First-principles data

Crystal; Symmetry; expt.; Method; Result
N5PWZn2; Cc; -; r2SCAN; "theoretical density 5.78 g/cc; formation energy ΔEcp relative to the most competing phases 91 meV atom⁻¹; cohesive energy of the solid 4.68 eV per atom"
F3LiMn; R3c; -; r2SCAN+U; "theoretical density 3.60 g/cc; formation energy ΔEcp relative to the most competing phases 18 meV atom⁻¹"
Ba2Hf3O8; Cmmm; -; PBE; "theoretical density 8.22 g/cc; formation energy ΔEcp relative to the most competing phases 47 meV atom⁻¹; cohesive energy of the solid 7.00 eV per atom"
Tl6VI8; I4/mmm; -; r2SCAN+U+rVV10; "theoretical density 6.56 g/cc; formation energy ΔEcp relative to the most competing phases 112 meV atom⁻¹"
AgCl3Co2Se; R-3m; -; r2SCAN; "theoretical density 4.55 g/cc; formation energy ΔEcp relative to the most competing phases 118 meV atom⁻¹; cohesive energy of the solid 3.29 eV per atom"
LiGeTaO5; Cc; -; r2SCAN; "theoretical density 5.54 g/cc; formation energy ΔEcp relative to the most competing phases 15 meV atom⁻¹; cohesive energy of the solid 5.96 eV per atom"
MnNiO6Tc2; R-3; -; r2SCAN+rVV10; "theoretical density 6.34 g/cc; cohesive energy of the solid 5.52 eV per atom"
Cs2MnCrO4; I-4; -; r2SCAN; "theoretical density 4.86 g/cc; formation energy ΔEcp relative to the most competing phases 30 meV atom⁻¹; cohesive energy of the solid 4.41 eV per atom"
CoAlGe; Pnma; -; r2SCAN; "theoretical density 6.22 g/cc; formation energy ΔEcp relative to the most competing phases 133 meV atom⁻¹; cohesive energy of the solid 4.29 eV per atom; total DOS at the Fermi energy 0.28 per eV per atom"
Br3Ca2O12; P1; -; PBEsol; theoretical density 3.45 g/cc
Ni5Rb2Se5; Pmmm; -; r2SCAN; "theoretical density 5.64 g/cc; formation energy ΔEcp relative to the most competing phases 153 meV atom⁻¹; cohesive energy of the solid 3.59 eV per atom; total DOS at the Fermi energy 0.66 per eV per atom"
Ge2Ir2Th; I4/mmm; -; r2SCAN; "theoretical density 13.91 g/cc; formation energy ΔEcp relative to the most competing phases 81 meV atom⁻¹; cohesive energy of the solid 6.39 eV per atom; total DOS at the Fermi energy 0.39 per eV per atom"
GaNa3P2; I-42d; -; r2SCAN; "theoretical density 2.63 g/cc; formation energy ΔEcp relative to the most competing phases 77 meV atom⁻¹; cohesive energy of the solid 2.60 eV per atom"
CsI3Ti; P63/mmc; -; r2SCAN+rVV10; "theoretical density 4.80 g/cc; formation energy ΔEcp relative to the most competing phases -38 meV atom⁻¹; cohesive energy of the solid 3.32 eV per atom"
BaCrFeAs2; I-4m2; -; PBE; "theoretical density 6.10 g/cc; formation energy ΔEcp relative to the most competing phases 3 meV atom⁻¹; cohesive energy of the solid 3.92 eV per atom; total DOS at the Fermi energy 0.80 per eV per atom"
titanium(IV) fluoride (TiF4); I4/mmm; TiF4 (Pnma): density = 2.798 g/cm³ (293.7 K), cohesive energy = 5.06 eV per atom (heats of formation); r2SCAN; "theoretical density 3.36 g/cc; cohesive energy of the solid 5.21 eV per atom"
F7FeKMn; Imma; -; r2SCAN+U; "theoretical density 3.16 g/cc; formation energy ΔEcp relative to the most competing phases 13 meV atom⁻¹"
Ga4MnP5; I-4; -; r2SCAN; "theoretical density 3.99 g/cc; formation energy ΔEcp relative to the most competing phases 106 meV atom⁻¹; cohesive energy of the solid 3.58 eV per atom; total DOS at the Fermi energy 0.22 per eV per atom"
MgO4Ru; I41md; -; r2SCAN; "theoretical density 4.91 g/cc; cohesive energy of the solid 4.80 eV per atom; total DOS at the Fermi energy 0.162 per eV per atom"
Hf6C5; P-3m1; -; r2SCAN; "theoretical density 12.57 g/cc; cohesive energy of the solid 7.91 eV per atom; total DOS at the Fermi energy 0.33 per eV per atom"
AuI6InRb2; P1; -; r2SCAN+rVV10; "theoretical density 4.69 g/cc; formation energy ΔEcp relative to the most competing phases 44 meV atom⁻¹; cohesive energy of the solid 2.59 eV per atom"
Tl2CrCl4; Cmce; -; r2SCAN+U; theoretical density 5.03 g/cc
B2FeRuTi2; Pmn21; -; PBEsol; "theoretical density 7.02 g/cc; total DOS at the Fermi energy 0.58 per eV per atom"
actinium sesquioxide (Ac2O3); P-3m1; density = 9.19 g/cm³ (hexagonal, 293 K); r2SCAN+rVV10; "theoretical density 9.21 g/cc; formation energy ΔEcp relative to the most competing phases -476 meV atom⁻¹; cohesive energy of the solid 6.90 eV per atom"
double perovskite Ca2InO6Os; -; -; r2SCAN; "theoretical density 6.53 g/cc; formation energy ΔEcp relative to the most competing phases 0 meV atom⁻¹; cohesive energy of the solid 5.42 eV per atom"
CdScCrO4; P-4m2; -; r2SCAN; "theoretical density 5.33 g/cc; cohesive energy of the solid 5.46 eV per atom"
As4Fe3Ni; P21/m; -; r2SCAN; "theoretical density 7.89 g/cc; cohesive energy of the solid 3.85 eV per atom"
CdNa2S2; Pbcn; -; r2SCAN+rVV10; "theoretical density 3.16 g/cc; formation energy ΔEcp relative to the most competing phases 30 meV atom⁻¹; cohesive energy of the solid 3.03 eV per atom"
Fe2O5Po; P4/mmm; -; r2SCAN+U; "theoretical density 5.97 g/cc; formation energy ΔEcp relative to the most competing phases 94 meV atom⁻¹"
Cr2O7V; P-1; -; r2SCAN+U; "theoretical density 3.32 g/cc; formation energy ΔEcp relative to the most competing phases -10 meV atom⁻¹"
zirconium nickel stannide half-Heusler; -; density = 7.81 g/cm³ (MgAgAs type, X-ray density, X-ray powder diffraction); r2SCAN; "theoretical density 7.81 g/cc; formation energy ΔEcp relative to the most competing phases -204 meV atom⁻¹; cohesive energy of the solid 5.29 eV per atom"
LaPtSb; P63/mmc; -; r2SCAN; "theoretical density 9.88 g/cc; formation energy ΔEcp relative to the most competing phases -95 meV atom⁻¹; total DOS at the Fermi energy 0.24 per eV per atom"